Simulation summary

Crystal & Symmetry & Case & Theory & Softest optical mode frequency at q = 0 (negative if unstable) [cm-1] \\
\hline
BaSiN2 & I-42d & - & MACE-MPA-0 (machine-learned potential) & 84.61 \\
C12H4I4O2S4 & P-1 & - & optPBE-vdW & 31.90 \\
C29H23OP & Cc & at 1 GPa & rVV10 & 33.85 \\
AuAg4 & I4/mmm & - & EAM (force field) & 56.04 \\